r²SCAN on HSE06 geometries gives a Co-for-Y substitution (Co_Y) in cubic yttria (Ia-3, no. 206) (charge -2, spin 1, on the Y site with 6 O at a mean 2.28 Å, about C1 symmetry, nucleus: Y with 6 O at 2.23 to 2.36 Å, 3.27 Å from the atom with the most spin) (remark: hardly checked against measurements for such a metal; the isotropic part lacks core polarization) an isotropic ⁸⁹Y hyperfine coupling a of 1.74 MHz and an axial ⁸⁹Y hyperfine coupling b (A∥ = a + 2b) of 0.32 MHz. PBEsol on HSE06 geometries predicts that the Y-Sc pair (Y_Hf–Sc_Hf) in m-hafnia (charge -1, spin 1/2, about C1 symmetry, nucleus: Y with 7 O at 2.18 to 2.37 Å, part of the defect, 3.63 Å from the atom with the most spin) (remark: this charge is never the stable one; the isotropic part lacks core polarization) has an isotropic ⁸⁹Y hyperfine coupling a of 0.99 MHz and an axial ⁸⁹Y hyperfine coupling b (A∥ = a + 2b) of 0.06 MHz. HSE06 predicts that Nb on Zr's site next to Y on Zr's site in monoclinic ZrO2 (P21/c) (charge +1, spin 1/2, about C1 symmetry, nucleus: Y with 7 O at 2.18 to 2.36 Å, part of the defect, 2.36 Å from the atom with the most spin) (remark: the isotropic part lacks core polarization) has an isotropic ⁸⁹Y hyperfine coupling a of 3.33 MHz and an axial ⁸⁹Y hyperfine coupling b (A∥ = a + 2b) of 0.13 MHz. DD-PBE0 on HSE06 geometries gives the vacancy-Y pair (V_O–Y_Hf) in ordered Hf0.5Zr0.5O2 (Pc, no. 7) (polar orthorhombic phase, Hf and Zr in alternate (001) planes, charge 0, spin 1/2, on the O site with 2 Hf and 1 Zr at a mean 2.11 Å, about C1 symmetry, nucleus: Y with 7 O at 2.21 to 3.02 Å, part of the defect, 3.8 Å from the atom with the most spin) (remark: the isotropic part lacks core polarization) an isotropic ⁸⁹Y hyperfine coupling a of -67.5 MHz and an axial ⁸⁹Y hyperfine coupling b (A∥ = a + 2b) of -5.92 MHz.